At the r2SCAN+rVV10 level, a free-standing (100) film of 6 cation layers cut from monoclinic (P21/c) HfO2 (with 2 H2O taken up on each face per 27 Å² cell) (remark: not checked against measurements; sensitive to the arrangement of H; the k-mesh can miss a band edge) shows an electron affinity (EA) based on the bulk conduction band edge, averaged over the top and bottom surfaces of 2.61 eV.
At the PBEsol ΔSCF on HSE06 geometries level, an N atom (bonded to 4 Ga at 1.90 to 2.05 Å; 5.2 Å from the defect's centre; 0.8 Å into the GaN from the interface at the N face (000-1) of GaN) at an N vacancy (charge +1; 5.9 Å into the GaN from the interface at the N face (000-1) of GaN) in a stack of SiO₂/GaN system (polar GaN orientations) (remark: atoms' shifts narrowly missed their lab check; one small model of the interface) shows a N 1s core-level shift relative to the same atom in the defect-free structure of 0.31 eV, an initial-state contribution to the N 1s core-level shift relative to the same atom without the defect of 0.34 eV and a screening part of the defect-induced N 1s core-level shift (same atom, with vs. without the defect) of -0.03 eV.
At the HSE06 (relaxed in HSE06) level, oxygen interstitial (O_i) in a-In-Ga-Zn-O with In:Ga:Zn = 1:1:2 (averaged over sites) (remark: a learned potential made the glass; not checked against measurements, and a related check on crystals missed) shows an effective two-electron correlation energy (U_eff) of -0.72 eV.
At the B2GP-PLYP-D3(BJ)//ωB97X-D3(BJ) level, the gas-phase dissociative electron attachment e⁻ + SbHMe → SbH + CH3⁻ (remark: not checked against measurements) shows a thermochemical reaction threshold ΔE(0 K) of 2.20 eV.
According to GGA-PBEsol, randomly placed Al atoms on Ti sites in TiN (titanium nitride) (space group Fm-3m, #225) (concentration 24% on the titanium sublattice, 12.0 per 100 sites overall) has a density of 5.17 g/cm3 and a volume dilatation referred to a perfect lattice of as many sites (uncertain by no less than 0.5 percentage points) of -2.2 %.
According to transition-state theory on HSE06-D3(BJ)//r2SCAN+rVV10, the reaction O-H* + AlMe3 → O-AlMe2* + CH4 (AlMe3 = trimethylaluminium) on methyl-functionalized amorphous SiO₂ (model of SiOCH) with 2.8 Si-CH₃/nm² and 1.4 OH/nm² (cell footprint 1.45 nm², gas pressure set to 10 Pa) (remark: r2SCAN+rVV10 missed its lab check on sticking probabilities; one patch of a glass that a learned potential made; the slab may have a lower form) has an Arrhenius activation energy of the surface reaction starting from the adsorbed state at 250 °C of 0.30 eV, a base-10 logarithm of the unimolecular rate constant from the adsorbed state in s⁻¹ at 250 °C of 9.9, a log10 of the reverse rate constant in s⁻¹ at 250 °C of -4.1 and a decadic logarithm of the reaction probability per incident molecule at 250 °C of -0.1.
At the HSE06 on r2SCAN geometries level, an O atom (bonded to 2 In, 1 Ga and 1 Zn at 1.89 to 2.35 Å) in amorphous In-Ga-Zn oxide (In:Ga:Zn = 2:1:1) (defect-free, quenched sample 6) (remark: such values missed their lab check; a learned potential made the glass) shows an oxygen-17 quadrupolar coupling C_Q of -3.00 MHz.
At the r2SCAN+rVV10 level, a 2-atom In cluster on Si(111), with one H on each top Si atom (remark: this method missed its lab check; reactions weren't searched for, so a lower one may exist) shows an energy of the configuration with broken surface bonds relative to the lowest-energy intact one of -0.87 eV.